Q: What does r²SCAN give for nickel ditelluride (Pa-3, no. 205)?
A: The mean phonon frequency is 122 cm-1, the Debye temperature of the mean phonon frequency is 234 K, the widest phonon gap is 0 cm-1, the zero point energy is 22.7 meV/atom and the isochoric specific heat at 298 K is 0.231 J/(g K).

Q: What does r²SCAN+U give for potassium hexachloromanganate(IV) (Fm-3m, no. 225)?
A: The mean phonon frequency (K) is 79 cm-1, the mean phonon frequency (Mn) is 256 cm-1 and the mean phonon frequency (Cl) is 161 cm-1.

Q: What does r²SCAN+U give for CrNb2O6 (P4_2/mnm, no. 136)?
A: The mean phonon frequency (Cr) is 311 cm-1, the mean phonon frequency (Nb) is 215 cm-1 and the mean phonon frequency (O) is 431 cm-1.

Task: estimate the r²SCAN result for Mg8B5N10I (Imma, no. 74).
Answer: mean phonon frequency (Mg) 314 cm-1, mean phonon frequency (B) 778 cm-1, mean phonon frequency (N) 588 cm-1 and mean phonon frequency (I) 64 cm-1

Task: estimate the r²SCAN result for NaSr3Be3(BO3)3F4 (R3m).
Answer: mean phonon frequency (Na) 191 cm-1, mean phonon frequency (Sr) 130 cm-1, mean phonon frequency (Be) 705 cm-1, mean phonon frequency (B) 919 cm-1, mean phonon frequency (O) 516 cm-1 and mean phonon frequency (F) 281 cm-1

Q: What does r²SCAN give for BaSbO(BO3) (Pnma, no. 62)?
A: The mean phonon frequency (Ba) is 97 cm-1, the mean phonon frequency (Sb) is 157 cm-1, the mean phonon frequency (B) is 895 cm-1 and the mean phonon frequency (O) is 444 cm-1.

Task: estimate the r²SCAN result for Cs2PtF6 (P-3m1).
Answer: mean phonon frequency (Cs) 64 cm-1, mean phonon frequency (Pt) 184 cm-1 and mean phonon frequency (F) 301 cm-1

Task: estimate the r²SCAN result for O3-NaVS2 (R-3m).
Answer: mean phonon frequency 208 cm-1, Debye temperature of the mean phonon frequency 399 K, widest phonon gap 0 cm-1, zero point energy 38.7 meV/atom and isochoric specific heat at 298 K 0.660 J/(g K)

Task: estimate the r²SCAN result for TlFe2S3 (P2_1/m, no. 11).
Answer: mean phonon frequency (Tl) 30 cm-1, mean phonon frequency (Fe) 210 cm-1 and mean phonon frequency (S) 230 cm-1

Q: What does r²SCAN give for La3CuO6 (P2/m)?
A: The mean phonon frequency (La) is 140 cm-1, the mean phonon frequency (Cu) is 272 cm-1 and the mean phonon frequency (O) is 374 cm-1.

Task: estimate the r²SCAN result for barium carbonate (R3m, no. 160).
Answer: mean phonon frequency (Ba) 101 cm-1, mean phonon frequency (C) 996 cm-1 and mean phonon frequency (O) 473 cm-1

Q: What does r²SCAN+U give for A-site-ordered perovskite LaCu3Fe4O12?
A: The mean phonon frequency (La) is 144 cm-1, the mean phonon frequency (Cu) is 268 cm-1, the mean phonon frequency (Fe) is 244 cm-1 and the mean phonon frequency (O) is 439 cm-1.

Task: estimate the r²SCAN result for β-monocalcium silicate (P-1, no. 2).
Answer: mean phonon frequency (Ca) 227 cm-1, mean phonon frequency (Si) 593 cm-1 and mean phonon frequency (O) 490 cm-1

Q: What does r²SCAN give for Bi7O5F11 (C2)?
A: The mean phonon frequency (Bi) is 107 cm-1, the mean phonon frequency (O) is 413 cm-1 and the mean phonon frequency (F) is 218 cm-1.

Q: What does r²SCAN give for NaHg2O2I (P6222)?
A: The mean phonon frequency (Na) is 155 cm-1, the mean phonon frequency (Hg) is 88 cm-1, the mean phonon frequency (O) is 403 cm-1 and the mean phonon frequency (I) is 66 cm-1.

Q: What does r²SCAN+rVV10 give for K2CaZrSe4 (P2/m, no. 10)?
A: The mean phonon frequency (K) is 125 cm-1, the mean phonon frequency (Ca) is 189 cm-1, the mean phonon frequency (Zr) is 138 cm-1 and the mean phonon frequency (Se) is 132 cm-1.

Task: estimate the r²SCAN result for silver indium tungsten oxide (P2/c, no. 13).
Answer: mean phonon frequency (Ag) 86 cm-1, mean phonon frequency (In) 168 cm-1, mean phonon frequency (W) 192 cm-1 and mean phonon frequency (O) 464 cm-1

Task: estimate the r²SCAN+U result for BaNi3V2O8(OH)2 (R-3m, no. 166).
Answer: mean phonon frequency (Ba) 65 cm-1, mean phonon frequency (Ni) 224 cm-1, mean phonon frequency (V) 414 cm-1, mean phonon frequency (O) 440 cm-1 and mean phonon frequency (H) 1665 cm-1

Q: What does r²SCAN+rVV10 give for CaY2Te4 (P2/m, no. 10)?
A: The mean phonon frequency (Ca) is 160 cm-1, the mean phonon frequency (Y) is 132 cm-1 and the mean phonon frequency (Te) is 98 cm-1.

Q: What does r²SCAN give for HfZr2Pt4Sb4 (I-42m, no. 121)?
A: The mean phonon frequency (Hf) is 137 cm-1, the mean phonon frequency (Zr) is 190 cm-1, the mean phonon frequency (Pt) is 115 cm-1 and the mean phonon frequency (Sb) is 142 cm-1.

Q: What does r²SCAN give for lanthanum pyrosilicate (P2_1/c, no. 14)?
A: The mean phonon frequency (La) is 133 cm-1, the mean phonon frequency (Si) is 580 cm-1 and the mean phonon frequency (O) is 453 cm-1.

Q: What does r²SCAN give for hexagonal La(OH)3 (P63/m)?
A: The mean phonon frequency (La) is 135 cm-1, the mean phonon frequency (O) is 348 cm-1 and the mean phonon frequency (H) is 1559 cm-1.

Task: estimate the r²SCAN result for barium thiocyanate (C2/c, no. 15).
Answer: mean phonon frequency (Ba) 85 cm-1, mean phonon frequency (C) 748 cm-1, mean phonon frequency (N) 536 cm-1 and mean phonon frequency (S) 217 cm-1

Q: What does r²SCAN give for MgRuO4 (P21/c)?
A: The mean phonon frequency is 389 cm-1, the Debye temperature of the mean phonon frequency is 746 K, the widest phonon gap is 46 cm-1, the zero point energy is 72.4 meV/atom and the isochoric specific heat at 298 K is 0.583 J/(g K).

Task: estimate the r²SCAN+rVV10 result for BaCaZnAs2 (Cmc2_1, no. 36).
Answer: mean phonon frequency (Ba) 84 cm-1, mean phonon frequency (Ca) 187 cm-1, mean phonon frequency (Zn) 128 cm-1 and mean phonon frequency (As) 144 cm-1

Task: estimate the r²SCAN result for Co3Ni4 (I4/mmm, no. 139).
Answer: mean phonon frequency (Co) 200 cm-1 and mean phonon frequency (Ni) 212 cm-1

Task: estimate the r²SCAN+rVV10 result for α-thorium chloride.
Answer: mean phonon frequency (Th) 100 cm-1 and mean phonon frequency (Cl) 179 cm-1

Task: estimate the r²SCAN result for plattnerite (plumbic oxide).
Answer: mean phonon frequency (Pb) 131 cm-1 and mean phonon frequency (O) 379 cm-1

Task: estimate the r²SCAN result for CeNi2As2 (P4/nmm).
Answer: mean phonon frequency (Ce) 109 cm-1, mean phonon frequency (Ni) 158 cm-1 and mean phonon frequency (As) 175 cm-1

Q: What does r²SCAN+rVV10 give for AlGeTe (R-3m, no. 166)?
A: The mean phonon frequency (Al) is 285 cm-1, the mean phonon frequency (Ge) is 181 cm-1 and the mean phonon frequency (Te) is 102 cm-1.

Task: estimate the r²SCAN+rVV10 result for InSnTe (R-3m, no. 166) (remark: Its ground state's k-mesh showed a far wider gap than its calculated bands have, so these runs had an insulator's smearing and k-points, and their numbers may be far off).
Answer: mean phonon frequency 111 cm-1, Debye temperature of the mean phonon frequency 212 K, widest phonon gap 17 cm-1, zero point energy 20.6 meV/atom and isochoric specific heat at 298 K 0.201 J/(g K)

Q: What does r²SCAN give for Rb2PtC2 (P-3m1, no. 164)?
A: The mean phonon frequency (Rb) is 72 cm-1, the mean phonon frequency (Pt) is 101 cm-1 and the mean phonon frequency (C) is 644 cm-1.